Compound; Case; Functional; Remark; Elastic strain energy relative to the stress-free state [meV per formula unit]; ⟨σ_∥⟩ (tension positive) [GPa]
anatase-type TiO2; film orientation: (001), biaxial strain: -0.5%, SG: I41/amd; r2SCAN+rVV10; not checked against measurements; 1.5; -1.5